Computed values

- KCoO$_{2}$ (space group I$\bar{4}$2d): r2SCAN+U fit to orders spin-wave bandwidth from exchange constants fitted to magnetic orderings 146 meV, Curie-Weiss temperature from energy mapping -1366 K, spin-wave velocity (total-energy mapping) 47.5 km s⁻¹, T_N^MF (total-energy mapping) 1131 K
- AgCr$_{2}$Se$_{3}$Cl (space group Ima2): r2SCAN fit to orders spin-wave bandwidth from exchange constants fitted to magnetic orderings 109 meV, Curie-Weiss temperature from energy mapping 420 K, spin wave stiffness coefficient from exchange constants fitted to spin configurations 139 meV Å²
- VF$_{4}$ (space group P2$_{1}$/c): r2SCAN+U+rVV10 fit to orders spin-wave bandwidth from exchange constants fitted to magnetic orderings 13 meV, Curie-Weiss temperature from energy mapping -24 K, spin-wave velocity (total-energy mapping) 4.9 km s⁻¹
- TlFeF$_{4}$ (space group P4/mmm): r2SCAN+U fit to orders spin-wave bandwidth from exchange constants fitted to magnetic orderings 47 meV, Curie-Weiss temperature from energy mapping -471 K, spin-wave velocity (total-energy mapping) 18.9 km s⁻¹, T_N^MF (total-energy mapping) 449 K